When an O atom (bonded to 2 In and 1 Ga; 2.68 Å from the defect) at an O vacancy holding one H (charge +1; as H on metal; the missing O was bonded to 3 In and 1 Zn; nearest metals Zn at 2.1 Å, In at 2.1 Å, In at 2.6 Å, In at 2.8 Å and Ga at 3.0 Å) in amorphous InGaZnO4 is calculated with DFT (r2SCAN) (remark: not checked against measurements; a learned potential made the glass; the structure isn't a minimum in HSE06; without the cell's charged background, about 0.2 eV higher per unit of positive charge; with the core hole its sign may differ), the initial-state O 1s binding-energy shift (relative to its element's mean in the defect-free film) is -0.21 eV and the initial-state O 1s binding-energy shift (relative to the same atom without the defect) is 0.19 eV.